Computed values

r2SCAN+rVV10 predicts that AlMe3 adsorbed on bare β-Mo2N(001) (coverage 0.69 per nm², intact) (remark: this method missed its lab check; counts from the monomer, though the vapour can be largely dimers; the surface is metastable, as it has a lower form) has an adsorption energy E_ads (negative = exothermic) of -2.65 eV.